DFT (r2SCAN) run on Mg7Bi in P-6m2 finished: worst-axis resistivity scaling figure of merit ρ_0 × λ = 18.0 ×10⁻¹⁶ Ω m²
DFT (r2SCAN) run on La2RuAu in P2/m finished: worst-axis resistivity scaling figure of merit ρ_0 × λ = 22.6 ×10⁻¹⁶ Ω m²
DFT (r2SCAN) run on Y4RhIn3 in P4/mmm, No. 123 finished: worst-axis resistivity scaling figure of merit ρ_0 × λ = 51.4 ×10⁻¹⁶ Ω m²
DFT (r2SCAN) run on GaV4N2S in P-6m2, No. 187 finished: worst-axis resistivity scaling figure of merit ρ_0 × λ = 309 ×10⁻¹⁶ Ω m²
DFT (r2SCAN) run on MgRh2Sn in P4/mmm, No. 123 finished: worst-axis resistivity scaling figure of merit ρ_0 × λ = 32.6 ×10⁻¹⁶ Ω m²
DFT (r2SCAN) run on CaGaAs in Pnma, No. 62 finished: worst-axis resistivity scaling figure of merit ρ_0 × λ = 276 ×10⁻¹⁶ Ω m²
DFT (r2SCAN) run on BaNi2In in Pmma, No. 51 finished: worst-axis resistivity scaling figure of merit ρ_0 × λ = 17.6 ×10⁻¹⁶ Ω m²
DFT (r2SCAN) run on Zr5Fe4Cu in P4/mmm finished: worst-axis resistivity scaling figure of merit ρ_0 × λ = 45.8 ×10⁻¹⁶ Ω m²
DFT (r2SCAN) run on Y2Ni4PdGa3 in P-4m2, No. 115 finished: worst-axis resistivity scaling figure of merit ρ_0 × λ = 24.4 ×10⁻¹⁶ Ω m²
DFT (r2SCAN) run on BaNiSi3 in I4mm, No. 107 finished: worst-axis resistivity scaling figure of merit ρ_0 × λ = 26.2 ×10⁻¹⁶ Ω m²
DFT (r2SCAN) run on Rh8Ir2Pt in C2/m, No. 12 finished: worst-axis resistivity scaling figure of merit ρ_0 × λ = 5.20 ×10⁻¹⁶ Ω m²
DFT (r2SCAN) run on Y2CuGa in P4/mmm, No. 123 finished: worst-axis resistivity scaling figure of merit ρ_0 × λ = 16.0 ×10⁻¹⁶ Ω m²